First-principles data

When Ti2Mn3Au (space group P63/mmc) is calculated with MACE-MPA-0 (machine-learned potential), the stiffness matrix element C44 is 51.91 GPa, the VRH Poisson's ratio is 0.353, the polycrystalline longitudinal sound velocity is 4.885 km/s, the vt (polycrystal) is 2.327 km/s and the Debye temperature from elastic constants is 321.9 K.
We ran PET-OMat-S (machine-learned potential) on rhombohedral Mn2Fe3Pt3 (space group R-3m) (remark: not the ground state) and found that its stiffness matrix element C44 is 48.96 GPa, its VRH Poisson's ratio is 0.323, its polycrystalline longitudinal sound velocity is 4.269 km/s, its vt (polycrystal) is 2.184 km/s and its Debye temperature from elastic constants is 302.3 K.